DFT results

According to RPBE, rhenium replacing molybdenum paired with carbon replacing sulfur in 2H-moly disulfide (P6_3/mmc, No. 194) (2H polytype, lattice fixed to experiment, defect charge -1, point group Cs) has a length of the defect's C-Re bond of 1.990 Å.